First-principles data

DFT-r2SCAN run on amorphous In-Zn oxide (In:Zn = 5:1), In atom (bonded to 6 O; 3.70 Å from the defect) at interstitial H (charge -1; as H on metal; nearest metals In at 1.8 Å, In at 2.1 Å, In at 2.8 Å, In at 3.1 Å and In at 3.2 Å) (remark: such values missed their lab check, which had only other elements; a learned potential made the glass; usually not the lowest form at this charge; the sign means little, as η is near 1) finished: C_Q(¹¹⁵In) = -200 MHz, ηQ = 0.99
DFT-r2SCAN run on AlNb₃ (Pm3̄n), freestanding 1.24-nm-thick (100)-oriented thin film, 9 atomic layers thick, two Al/Nb-terminated surfaces, T = 300 K, current parallel to the more resistive in-plane <100> axis (remark: not checked against measurements; magnetic here, unlike the bulk, perhaps spuriously; functionals differ widely on its moments) finished: width-normalized ballistic conductance = 7.82 G₀/nm, Sharvin conductance per unit area = 0.490 ×10¹⁵ S/m², ballistic conductance per area normalized to the bulk value = 0.508, bulk-normalized conductivity (CRTA, same τ as bulk) = 0.429, majority-spin fraction of the ballistic conductance = 57 %
r2SCAN+rVV10 run on Q³ α-cristobalite SiO₂(101) surface (4.9 SiOH nm⁻²), gain peak (mostly the antisymmetric C-H stretch of CH3 bonded to N; the higher in wavenumber of 2 such) in the infrared difference spectrum (after less before, reacting groups only, field normal to the surface, 20 cm-1 line width) of the step Hf-O-H* + Zr(NMe2)4 → Hf-O-Zr(NMe2)3* + HNMe2 (earlier: HfCl4 binds at O-H and loses Cl as HCl, then H2O replaces the grafted group's Cl with OH, releasing HCl (three times)), A_cell = 1.6 nm² (remark: such values missed their lab check in r2SCAN+rVV10; the product may have lower forms) finished: vibrational frequency in the harmonic approximation = 3057 cm^-1
r2SCAN on r2SCAN+rVV10 geometries run on F/a-HfO₂ at 6.7 F atoms nm⁻², Ti atom (bonded to 4 Cl, and to O and F of the surface) of intact adsorbed TiCl4, at a coverage of 0.84/nm² (remark: one small patch, and a learned potential made the glass; the surface is metastable, as it has a lower form; a bond of the surface opens; less sure, as electrons probably drifted into a level that the hole pulls down) finished: Q_Bader of Ti (final state, incl. core-hole charge) = 1.83 e, change in adsorbate Bader electron population from the ground state to the core-hole state (overestimates electron transfer) = 0.43
TASK run on In replacing Hf near the interface of an amorphous HfO₂ layer on amorphous InGa₃Zn₂O₈, site in the amorphous HfO₂ film, 0.6 Å off interface 2, CN = 6 (O) (remark: one site in one model; shallow levels aren't counted; includes a wider rearrangement of the stack) finished: equilibrium charge state for EF = E_VBM of a-InGa₃Zn₂O₈ = 1 e, stable charge q with the Fermi energy at the amorphous InGa₃Zn₂O₈ conduction-band edge = -1 e
r2SCAN+rVV10 run on hydrogenated amorphous silicon carbonitride (SiCN:H) with 21% H (modelled as Si46N32C26H28), reaction Si-H + HBr → Si-Br + H2 of one molecule with one Si-H bond, at one 1.49 Å bond picked as typical, with the attacked Si bonded to 1 H, 1 N and 2 C, and the leaving H to 1 Si, before the molecule comes (remark: the glass is a bond-switching model) finished: Bader atomic charge Q of the attacked silicon centre = 2.80 e, Bader charge of the leaving hydrogen = -0.67 e
r2SCAN ΔSCF on r2SCAN+rVV10 geometries run on (0001) face of wurtzite-structure ZnO after hydroxylation, carrying 5.6 OH bridges per nm², O atom (in C4H10AlO; bonded to C and Al, and to Zn of the surface) of the adsorbed product of the step O-H* + AlMe2(OiPr) → O-AlMe(OiPr)* + CH4, at a coverage of 0.92/nm² (remark: its lab check passed, but had no case like this; the slab has an unscreened polarization field; the product may have lower forms) finished: core-hole screening contribution to the O 1s BE shift relative to the substrate signal = 0.97 eV
r2SCAN+rVV10//rev-vdW-DF2 run on CH₃C(C)CH₂* → CH₃C(C)CH* + H* on the Si-terminated Mo₅Si₃(110) surface (remark: the same calculation in rev-vdW-DF2 missed its lab check) finished: ETS − EIS, with the adsorbed reactant as initial state = 1.38 eV
HSE06 ΔSCF on r2SCAN geometries run on 4H-CSi, boron-germanium pair (BSi–GeSi), 4H polytype, charge -1, on the Si site with 4 C at 1.89 to 1.90 Å, atom: B with 4 C at 1.74 to 1.79 Å, part of the defect (remark: such values missed their lab check, which had only other elements) finished: B 1s BE shift referenced to the boron-on-silicon defect with charge -1 = -0.03 eV
r2SCAN on HSE06 geometries run on α-Al₂O₃ (R3̄c), carbon-zirconium pair (CAl–ZrAl), charge -1, spin 1/2, about C1 symmetry, nucleus: Al with 6 O at 1.81 to 2.04 Å, 3.13 Å from the atom with the most spin (remark: this charge is never the stable one; the isotropic part lacks core polarization) finished: isotropic hyperfine parameter a for ²⁷Al = 18.5 MHz, axial part b of the aluminum-27 hyperfine interaction (A∥ = A_iso + 2b) = 1.74 MHz
RPBE//r2SCAN+rVV10 run on 5.3 nm⁻² HCl adsorbed on β-Si₃N₄(0001) with 6.0 nm⁻² OH and 6.0 nm⁻² NH, removal of one surface atom as NH3(g), A = 1.50 nm² per surface cell (remark: not checked against measurements; a rebuilt layer, which a real surface needn't reach; an upper bound; the starting surface has a lower form) finished: minimum removal energy over the sites sampled, any ligands coming from the surface = 1.70 eV
DFT-HSE06 run on alpha-quartz GeO₂, selenium dopant on an oxygen site (SeO) finished: emission bandwidth at 300 K for electron capture by a center of charge +1 = 0.61 eV
harmonic transition-state theory on RPBE//rev-vdW-DF2 run on reaction NiCp(NO)* → Ni(Cp)* + NO* on Ni-terminated δ-Ni2Si(100) (axes b < a < c) precovered with 13.4 Si per nm², lateral cell area: 1.05 nm² (remark: may be too fast, as any rise to the separated fragments isn't counted) finished: log10 of the reaction probability per incident gas molecule at 300 °C = -0.2
DD-RSH-CAM run on zinc-blende SZn, gold dopant on a zinc site (AuZn) finished: nearest-neighbour Au–S distance, charge state +1 = 2.36 angstrom, Δr(Au) from the lattice site, q = +1 = 0.27 angstrom, nearest-neighbour Au–S distance, charge state 0 = 2.42 angstrom, Δr(Au) from the lattice site, q = 0 = 0.07 angstrom, nearest-neighbour Au–S distance, charge state -1 = 2.38 angstrom, Δr(Au) from the lattice site, q = -1 = 0.40 angstrom
DFT-r2SCAN run on B replacing Si at the NiSi₂(111)/TiN(111) coincidence interface (Si-terminated NiSi₂, N-terminated TiN), 1 solute per 0.88 nm², 7:12 surface unit cell match, twist angle 10.9°, TiN strain -2.8% and -2.8% (remark: not checked against measurements; an idealized interface, with no sites tried inside the TiN; the solute relaxes over 1 Å off that site) finished: min E_seg vs. substitutional solute in bulk NiSi₂ (E_seg < 0: segregation favored) = -0.98 eV
harmonic transition-state theory on RPBE//rev-vdW-DF2 run on reaction Cu(hfac)(cod)* + O* → Cu(cod)* + CF3C(O)2CHC(CF3)O* on Cu(111), cod: 1,5-cyclooctadiene, hfac: hexafluoroacetylacetonate (remark: the saddle is only one stage's, and another may be higher; DFT didn't follow the whole path) finished: log₁₀(k_−1/s⁻¹), reverse step, per site with θ = 1 for each reacting adsorbate, T = 300 °C = 10.5
G0W0 from r2SCAN + r2SCAN relaxation energies run on GaInO₄Zn (R3m), cobalt dopant on an indium site (CoIn) (remark: less sure for a partly filled d or f shell; the host's gap may be too narrow; not converged with the cell's size; not checked against measurements) finished: (+/0) donor level above the valence band = 1.38 eV
r2SCAN molecular dynamics run on bare Si(100), with buckled dimers (p(2×2)), one impact of a neutral 75 eV Ar atom, incident along the normal, on a line that passes 1.79 Å from Si at the top and 0.84 Å from Si 1.4 Å below the top, slab at 0 K, depths below the host's highest atom, negative above it (remark: one trajectory, not a mean) finished: projectile kinetic energy at 0.7 fs = 74.99 eV, projectile kinetic energy at 4.1 fs = 74.89 eV, projectile kinetic energy at 7.5 fs = 74.42 eV, projectile kinetic energy at 11 fs = 72.98 eV, projectile kinetic energy at 14.4 fs = 69.67 eV, projectile kinetic energy at 18 fs = 63.74 eV
HSE06 on r2SCAN geometries run on crystalline SiGe (F-43m) containing 6.25 Mn_Si impurities per hundred Si sites (1.5×10²¹ cm⁻³), ordered-alloy model without spin-orbit coupling, periodic arrangement of neutral dopant atoms, undoped bulk r2SCAN cell dimensions (remark: not checked against measurements; its carriers are neither clearly free nor bound; the valence band edge is ill-defined) finished: dopant-induced shift ΔE of the lowest-lying sublevel of the majority-spin valence-band edge = -0.621 eV, spectral weight of the lowest level of the split valence band edge (majority spin) = 39 %, doping-induced valence-band-edge shift ΔEv for the second-lowest split component (majority spin) = 0.912 eV, majority-spin spectral weight carried by the second-lowest level arising from the splitting of the valence band maximum (VBM) = 56 %
HSE06 ΔSCF on r2SCAN geometries run on non-crystalline In–Ga–Zn oxide with [In]:[Ga]:[Zn] = 1:2:1, In atom (neighbours O at 2.06, 2.09, 2.20 and 2.28 Å; H at 1.78 Å; nearest metal Ga at 3.04 Å; 1.78 Å from the defect) at an O vacancy with one H 3.9 Å away (charge -1; as H on metal; the missing O was bonded to 1 In and 2 Ga; the metals nearest to the vacant site are In at 1.4 Å, Ga at 1.7 Å, Zn at 2.2 Å, Ga at 2.8 Å and Zn at 3.6 Å) (remark: not checked against measurements; a learned potential made the glass; metals trap two of the electrons, and in HSE06 such forms are almost never as stable as charge +1; without the cell's charged background, about 0.2 eV higher per unit of positive charge) finished: EB(In 3d) − ⟨EB(In 3d, defect-free film)⟩ = 0.01 eV
rev-vdW-DF2 run on bilayer of H-WSTe (S-W-Te from the bottom) in AbA BcB stacking, stacking sequence read from the bottom up, capital letters denote anions (remark: not checked against measurements; rough, as the gap is nearly or fully closed) finished: potential step (top vacuum minus bottom vacuum) = 2527.2 mV, interlayer shear frequency ωS in the rigid-layer model = 17.0 cm^-1, interlayer breathing mode of rigid layers = 26.2 cm^-1
DD-RSH-CAM run on monoclinic As₂Se₃, rhenium dopant on an arsenic site (ReAs), 4e site, 3-fold Se coordination, ⟨d⟩ = 2.43 Å (remark: a lower state may be missing; a charge may not be stable) finished: highest stable charge state = 2 e
r2SCAN+rVV10 run on amorphous SiOCN (hydrogen content 11 at.%, cell composition Si₄₀O₄₀N₁₈C₁₀H₁₄), reaction Si-O + CH3OH → Si-OCH3 + H-O of one molecule with one Si-O bond, molecule alongside, prior to cleavage of one 1.63 Å bond chosen for its low-lying saddle point, between the attacked Si (bonded to 4 O) and the leaving O (bonded to 2 Si, angle at O 156°) (remark: the glass is a bond-switching model) finished: Bader atomic charge Q of the attacked silicon centre = 3.26 e, Bader charge of the leaving oxygen = -1.63 e, QTAIM charge of the molecule's O atom = -1.18 e, Bader charge of the transferred hydrogen = 0.62 e
DFT-HSE06 run on MgSe₂Zn (P4̄m2), tantalum dopant on a zinc site (TaZn), ordered alloy finished: emission bandwidth at 300 K for electron capture by a center of charge +2 = 0.34 eV
RPBE run on interfacial diffusion of Hf at the Cu(111)/TaN(0001) coincidence interface with Ta-terminated WC-type TaN, surface cell ratio 4:3, misorientation 30°, ε1 = -0.6% and ε2 = -0.6% in TaN (remark: the same calculation in r2SCAN missed its lab check; an idealized interface; may depend on the cell's width) finished: vacancy-mediated migration barrier of substitutional Hf on Cu sites along [1̄01], as an Hf–vacancy pair = 0.74 eV, vacancy-mediated migration barrier of substitutional Hf on Cu sites along [12̄1], as an Hf–vacancy pair = 0.74 eV, migration energy of the Hf interstitial or interstitialcy along [1̄01] = 1.19 eV, migration energy of the Hf interstitial or interstitialcy along [12̄1] = 1.19 eV
DFT-HSE06 run on β-Ga₂O₃, strontium dopant on a gallium site (SrGa), charge +2, spin 3/2, on the Ga site with 6 O at a mean 2.00 Å, about Cs symmetry, nucleus: O with 2 Ga at 1.88 to 2.04 Å and 1 Sr at 2.39 Å, with the most spin, mean of 2 alike (remark: a lower, rearranged state exists; a state with opposed spins is lower; the ground state is unsure) finished: ¹⁷O isotropic hyperfine coupling constant = -31.3 MHz, anisotropic part b of the ¹⁷O hyperfine interaction (A∥ = a_iso + 2b) = -30.1 MHz, ¹⁷O quadrupolar coupling constant CQ = -9.06 MHz, quadrupolar asymmetry parameter ηQ = 0.87, N↑ − N↓ in the atom's Voronoi cell = 0.585 electrons, s-projected spin magnetization within the atom's PAW sphere = 0.016 electrons
G0W0@ωB97X-D3(BJ)//ωB97X-D3(BJ) run on gaseous GaMe2(NSi2H6), name: (disilylamido)dimethylgallium (remark: not checked against measurements) finished: ionization energy of occupied level 14, counted from the highest, degenerate levels grouped = 22.0 eV, ionization energy of occupied level 15, counted from the highest, degenerate levels grouped = 22.2 eV, ionization energy of occupied level 16, counted from the highest, degenerate levels grouped = 24.9 eV, ionization energy of occupied level 17, counted from the highest, degenerate levels grouped = 25.9 eV, ionization energy of occupied level 18, counted from the highest, degenerate levels grouped = 26.1 eV
DFT-r2SCAN run on MgSe₈Zn₇ (F4̄3m), platinum dopant on a magnesium site (PtMg), ordered alloy (remark: this charge state isn't settled) finished: Q_Bader(Pt), q = +2 = 0.17 e, Q_Bader(Pt), q = +1 = 0.17 e
PBEsol on HSE06 geometries run on zinc-blende GeSi (F4̄3m), cobalt dopant on a silicon site (CoSi), ordered alloy, -2 charge state, S = 3/2, approximately Td symmetry finished: net unpaired spin on all cobalt atoms combined = 1.76 electrons, net unpaired spin on all germanium atoms combined = 0.67 electrons, net unpaired spin on all silicon atoms combined = 0.57 electrons
transition-state theory on PBEsol with r2SCAN+rVV10's prefactor run on lone Ta adatom at a square-microfaceted A step on Os(0001) (remark: the same calculation in r2SCAN+rVV10 missed its lab check on barriers) finished: jump rate per path over the step edge to the lower terrace at 25 °C = 8.7e-10 s⁻¹, jump rate per path over the step edge to the lower terrace at 100 °C = 1.8e-05 s⁻¹, jump rate per path over the step edge to the lower terrace at 250 °C = 1.5 s⁻¹, jump rate per path over the step edge to the lower terrace at 400 °C = 790 s⁻¹
DFT-r2SCAN run on Al substituting for Ti at the coincidence interface of C54 TiSi2(001) with N-terminated wurtzite AlN(000-1), one solute atom per 0.79 nm², matched at 4:9 surface cells, rotated by 0.1°, AlN strained by 2.5% and 1.9%, with a the shortest axis and c the longest (remark: not checked against measurements; an idealized interface, with no sites tried inside the AlN) finished: min E_seg vs. substitutional solute in bulk TiSi₂ (E_seg < 0: segregation favored) = -2.11 eV
DFT-PBEsol run on Al3Sc (Pm-3m), randomly placed Cl atoms on Al sites, 12.0 per 100 lattice sites, or 16% of the Al sites (remark: many defects may have changed form on relaxing) finished: typical Cl–Cl NN distance = 2.99 angstrom, typical shortest Cl–Sc distance for each Cl atom = 2.59 angstrom, typical shortest Cl–Al distance for each Cl atom = 2.48 angstrom, typical Sc–Sc NN distance = 3.99 angstrom, typical shortest Sc–Al distance for each Sc atom = 2.85 angstrom, typical Al–Al NN distance = 2.77 angstrom